When the aqueous conversion of [Ge(HO2)2(OH)4]²⁻ (octahedral, singlet, ligand bound by 2 O, protonated at O ×2) to [Ge(HO2)(O2)(OH)3]²⁻ (trigonal bipyramidal, singlet, ligand bound by 2 O, protonated at O) (balanced by liquid water; ligand, in any protonation state: peroxide) is calculated with ωB97M-V/SMD//B3LYP-D4 with no outer waters (remark: not checked against measurements), the standard free energy change ΔG° at 25 °C is 16.2 kJ mol⁻¹.